Within r²SCAN+rVV10, the reaction Ga(CH3CN)2* + 3 F* → Ga vacancy + GaF3(CH3CN)2(g) at a top Ga atom (originally bonded to 3 F and 2 O) on F-terminated β-Ga<sub>2</sub>O<sub>3</sub>(010) (11.6 F/nm²) (lateral cell area of 1.37 nm²) (remark: not checked against measurements; a state may be metastable; the surface is metastable, as it has a lower form) is found to have an etch product desorption energy of 5.19 eV.
The reaction Ni* + 2 Cl* → NiCl2(g) at the added Ni atom (originally bonded to 4 Cl) on NiCl<sub>2</sub>(10-14) with one added NiCl<sub>2</sub> unit (lateral cell area of 1.44 nm²) was studied in rev-vdW-DF2//r²SCAN+rVV10 (remark: not checked against measurements; its electronic state is in doubt), where its etch product desorption energy equals 1.05 eV.
Within r²SCAN+rVV10, the reaction LaCl* + 2 F* → La vacancy + LaF2Cl(g) at a top La atom (originally bonded to 9 F) on LaF<sub>3</sub>(0001) surface (lateral cell area of 1.33 nm²) (remark: not checked against measurements) is found to have an etch product desorption energy of 6.46 eV.
Within HSE06-D3(BJ)//r²SCAN+rVV10, the reaction AlBr2* + F* → Al vacancy + AlFBr2(g) at a top Al atom (originally bonded to 5 F) on α-AlF3(01-12) at its fivefold site (1.92 nm² cell) (remark: not checked against measurements; a state may be metastable) is found to have an etch product desorption energy of 4.08 eV.
Within rev-vdW-DF2//r²SCAN+rVV10, the reaction HfBr2* + 2 F* → Hf vacancy + HfF2Br2(g) at a top Hf atom (originally bonded to 5 F and 1 O) on amorphous HfO2 with 6.7 F per nm² (1.19 nm² cell) (remark: not checked against measurements; a state may be metastable; one patch of a glass that a learned potential made; the surface is metastable, as it has a lower form) is found to have an etch product desorption energy of 3.32 eV.
The reaction Hf(PMe3)2* + 4 F* → HfF4(PMe3)2(g) at the added Hf atom (originally bonded to 6 F) on HfF<sub>4</sub>(100) with one added HfF<sub>4</sub> unit (lateral cell area of 1.52 nm²) was studied in HSE06-D3(BJ)//r²SCAN+rVV10 (remark: not checked against measurements; a state may be metastable), where its etch product desorption energy equals 2.84 eV.
The reaction ZrCl4* → Zr vacancy + ZrCl4(g) at a top Zr atom (originally bonded to 6 F) on β-phase ZrF<sub>4</sub>(-111) (lateral cell area of 1.80 nm²) was studied in rev-vdW-DF2//r²SCAN+rVV10 (remark: not checked against measurements; a state may be metastable), where its etch product desorption energy equals 0.81 eV.
Within rev-vdW-DF2//r²SCAN+rVV10, the reaction Zn(TMEDA)* + 2 F* → Zn vacancy + ZnF2(TMEDA)(g) (TMEDA = tetramethylethylenediamine) at a top Zn atom (originally bonded to 4 F and 1 O) on fluorinated w-ZnO(10-10) (11.9 F/nm²) (lateral cell area of 1.34 nm²) (remark: not checked against measurements; a state may be metastable; the surface is metastable, as it has a lower form) is found to have an etch product desorption energy of 2.27 eV.
Within HSE06-D3(BJ)//r²SCAN+rVV10, the reaction Ni(acac)2* + 2 H* (on O) → Ni vacancy holding 2 H + Ni(acac)2(g) at a top Ni atom (originally bonded to 5 O) on clean NiO(100) slab (lateral cell area of 1.38 nm²) (remark: not checked against measurements; another spin state is close in energy; crowded by its periodic images) is found to have an etch product desorption energy of 2.90 eV.
Within rev-vdW-DF2//r²SCAN+rVV10, the reaction AlCl3(CO)* + 3 H* (on O) → Al vacancy holding 3 H + AlCl3(CO)(g) at a top Al atom (originally bonded to 3 O) on bare amorphous Al2O3 (1.11 nm² cell) (remark: not checked against measurements; a state may be metastable; one patch of a glass that a learned potential made) is found to have an etch product desorption energy of 2.36 eV.
Within RPBE//r²SCAN+rVV10, the reaction Al(C2H5)2* + F* → Al vacancy + AlF(C2H5)2(g) at a top Al atom (originally bonded to 4 F and 2 O) on glassy AlOF (on a reconstructed surface, cell area 1.39 nm²) (remark: not checked against measurements; a state may be metastable; one site of one small amorphous model) is found to have an etch product desorption energy of 1.06 eV.
The reaction Hf(hfac)* + 3 F* → Hf vacancy + HfF3(hfac)(g) at a top Hf atom (originally bonded to 6 F) on amorphous HfF4 (1.39 nm² cell) was studied in RPBE//r²SCAN+rVV10 (remark: not checked against measurements; one site of one small amorphous model), where its etch product desorption energy equals 0.73 eV.